First-principles data

Crystal	Symmetry	System	Functional	Remark	Result
4H-silicon carbide	P63mc, no. 186	complex formed by arsenic replacing silicon and nitrogen replacing carbon, 4H polytype, charge +1, spin 1/2, on the hexagonal site of C and the quasi-cubic site of Si, about Cs symmetry, nucleus: Si with 4 C at 1.86 to 1.89 Å, 3.02 Å from the atom with the most spin, mean of 2 alike	DFT-HSE06	-	Voronoi spin population of the atom 0.023 electrons; local s-channel spin population (PAW-sphere projection) 0.004 electrons; p-projected spin magnetization within the atom's PAW sphere 0.004 electrons; integrated d spin density inside the atomic PAW sphere 0.005 electrons
gas-phase dissociation Mo(NtBu)Cl2 → Mo(NtBu)Cl + Cl	-	-	r2SCAN-D4//ωB97X-D3(BJ)	not checked against measurements	BDE at 0 K 4.26 eV
reaction Rh(C2H4)2Cp(g) + 3/2 Al(CH3)2Cl(g) → RhAl(s) + 1/2 AlCl3(g) + CpH(g) + 2 C2H4(g) + 3/2 C2H2(g) + 5/2 H2(g)	-	-	CCSD(T) with measured sublimation enthalpies and rev-vdW-DF2's formation energy of the solid	-	298 K reaction enthalpy 2.50 eV
CH3C(CH)O adsorbed on Si-terminated MnP-type RhSi(011) (axes b < a < c)	-	-	RPBE//rev-vdW-DF2	the same calculation in rev-vdW-DF2 missed its lab check	ΔE_form with CH4, H2O and H2 gases as the energy reference 3.14 eV
e + AlCl(OH2) → Al(OH2)⁻ + Cl (gas-phase dissociative attachment, rearranged anion)	-	-	r2SCAN-D4//ωB97X-D3(BJ)	not checked against measurements	thermodynamic threshold (T = 0 K) 2.28 eV
cubic scandium trialuminide	Pm-3m, no. 221	self-supporting film (orientation (110), thickness 0.72 nm), 5 atomic layers, symmetric Al termination	RPBE on rescaled r2SCAN geometries	-	DOS at E_F 0.680 states/(eV atom)
EtI adsorbed on Ru(0001), with a quarter layer of O in hcp hollows (2×2)	-	associative (non-dissociative) adsorption at 0.99 nm⁻²	r2SCAN+rVV10	-	shortest I-Ru bond length between adsorbate and surface 2.71 Å; largest Δd(I-C) on adsorption 0.032 Å; largest adsorption-induced change in C-C bond length -0.005 Å; largest Δd(C-H) on adsorption 0.003 Å
Σ43 (761)[-111] symmetric tilt grain boundary in diamond-cubic Si	-	-	DFT-r2SCAN	not checked against measurements; may depend on the cell's size	W_sep 2.86 J m-2